| formula | method | remark | result |
|---|---|---|---|
| amorphous Ta45Si35La20 oxynitride with 34% N | a learned potential | - | ρ 6.123 g/cm^3; atomic density (N) 70.70 atoms/nm³; mean coordination of the cations 5.335 |
| amorphous Hf50Nb37Ta13 oxide | r2SCAN+rVV10 | a learned potential made the glass | ρ 6.827 g/cm^3; Young's modulus 98.8 GPa; average cation coordination 5.94; mean bond distance 2.036 Å; ΔEf -3.26 eV/atom |
| amorphous As5Se68S27 | r2SCAN+rVV10 | a learned potential made the glass | ρ 3.656 g/cm^3; Young's modulus 10.5 GPa; mean coordination 2.04; mean bond distance 2.289 Å; ΔEf 0.0895 eV/atom |
| amorphous Ni₀.₅Ta₀.₃B₀.₂ alloy | DFT (r2SCAN) | a learned potential made the glass | ρ 12.07 g/cm^3; mean coordination 11.8; mean bond distance 2.540 Å; ΔEf -0.232 eV/atom |
| amorphous Fe₀.₇₄B₀.₁₇C₀.₀₉ alloy | DFT (r2SCAN) | a learned potential made the glass | ρ 7.268 g/cm^3; mean coordination 11.8; mean bond distance 2.428 Å; ΔEf 0.0876 eV/atom |
| a-Ta₀.₆₁Bi₀.₃₉O₂.₁₁ | r2SCAN+rVV10 | a learned potential made the glass | ρ 8.224 g/cm^3; Young's modulus 71.7 GPa; average cation coordination 5.76; mean bond distance 2.112 Å; ΔEf -2.52 eV/atom |
| a-TaSiMgOxNy (Ta:Si:Mg = 45:35:20, O:N = 60:40) | a learned potential | - | ρ 5.600 g/cm^3; atomic density (N) 74.45 atoms/nm³; mean coordination of the cations 4.756 |
| amorphous Co₀.₅₆Zr₀.₁₇Fe₀.₁₂B₀.₁₅ alloy | DFT (r2SCAN) | a learned potential made the glass | ρ 7.844 g/cm^3; mean coordination 12.0; mean bond distance 2.560 Å; ΔEf -0.0910 eV/atom |
| a-PbO-TiO2-Bi2O3 (molar ratio 51.5:45.4:3.1) | r2SCAN+rVV10 | a learned potential made the glass | ρ 6.766 g/cm^3; Young's modulus 49.7 GPa; average cation coordination 5.24; mean bond distance 2.218 Å; ΔEf -2.37 eV/atom |
| a-Hf₀.₆Ta₀.₃₁Al₀.₀₉O₂.₁₁ | r2SCAN+rVV10 | a learned potential made the glass | ρ 8.420 g/cm^3; Young's modulus 133 GPa; average cation coordination 6.02; mean bond distance 2.045 Å; ΔEf -3.46 eV/atom |
| amorphous Si61Ga39 oxide | r2SCAN+rVV10 | a learned potential made the glass | ρ 2.982 g/cm^3; Young's modulus 64.4 GPa; average cation coordination 4.06; mean bond distance 1.716 Å; ΔEf -2.58 eV/atom |
| a-Si₀.₈₁Ta₀.₁₉O₂.₀₉₅ | a learned potential | - | ρ 3.121 g/cm^3; atomic density (N) 64.22 atoms/nm³; mean coordination of the cations 4.206 |
| a-Ge₀.₂₁Si₀.₄Te₀.₃₉ | r2SCAN+rVV10 | a learned potential made the glass | ρ 4.404 g/cm^3; Young's modulus 39.6 GPa; mean coordination 3.22; mean bond distance 2.504 Å; ΔEf 0.0972 eV/atom |
| amorphous Fe82B12Ga6 | DFT (r2SCAN) | a learned potential made the glass | ρ 7.512 g/cm^3; mean coordination 12.3; mean bond distance 2.528 Å; ΔEf 0.0527 eV/atom |
| amorphous Zr56Bi27Ti12Ge5 oxide | r2SCAN+rVV10 | a learned potential made the glass | ρ 6.196 g/cm^3; Young's modulus 95.1 GPa; average cation coordination 5.98; mean bond distance 2.141 Å; ΔEf -2.95 eV/atom |
| a-Hf₀.₄₈Nb₀.₂₂La₀.₂Ti₀.₁O₂.₀₁ | r2SCAN+rVV10 | a learned potential made the glass | ρ 7.196 g/cm^3; Young's modulus 116 GPa; average cation coordination 6.42; mean bond distance 2.171 Å; ΔEf -3.52 eV/atom |
| a-B₀.₄Si₀.₂₆Al₀.₂Mg₀.₁₄O₁.₅₆ | r2SCAN+rVV10 | a learned potential made the glass | ρ 2.440 g/cm^3; Young's modulus 68.0 GPa; average cation coordination 3.81; mean bond distance 1.656 Å; ΔEf -2.84 eV/atom |
| a-Zr₀.₈₃Si₀.₁₇O₂ | r2SCAN+rVV10 | a learned potential made the glass | ρ 5.003 g/cm^3; Young's modulus 127 GPa; average cation coordination 6.06; mean bond distance 2.078 Å; ΔEf -3.54 eV/atom |
| a-SiYLaOxNy (Si:Y:La = 50:40:10, O:N = 60:40) | r2SCAN+rVV10 | a learned potential made the glass | ρ 4.329 g/cm^3; Young's modulus 114 GPa; average cation coordination 5.21; mean bond distance 2.122 Å; ΔEf -2.63 eV/atom |
| amorphous Si63La37 oxide | r2SCAN+rVV10 | a learned potential made the glass | ρ 4.082 g/cm^3; Young's modulus 71.7 GPa; average cation coordination 5.20; mean bond distance 2.086 Å; ΔEf -3.29 eV/atom |
| a-Bi₀.₇Pb₀.₂Ti₀.₁O₁.₄₅ | r2SCAN+rVV10 | a learned potential made the glass | ρ 7.966 g/cm^3; Young's modulus 40.1 GPa; average cation coordination 4.80; mean bond distance 2.239 Å; ΔEf -1.51 eV/atom |
| a-La₀.₅Hf₀.₄₂Pb₀.₀₈O₁.₆₇ | r2SCAN+rVV10 | a learned potential made the glass | ρ 7.663 g/cm^3; Young's modulus 90.3 GPa; average cation coordination 6.26; mean bond distance 2.324 Å; ΔEf -3.59 eV/atom |
| a-SiAlYOxNy (Si:Al:Y = 59:29:12, O:N = 80:20) | a learned potential | - | ρ 2.953 g/cm^3; atomic density (N) 77.33 atoms/nm³; mean coordination of the cations 4.358 |
| amorphous Zn52Si30W18 oxide | r2SCAN+rVV10 | a learned potential made the glass | ρ 4.760 g/cm^3; Young's modulus 63.0 GPa; average cation coordination 4.32; mean bond distance 1.850 Å; ΔEf -2.22 eV/atom |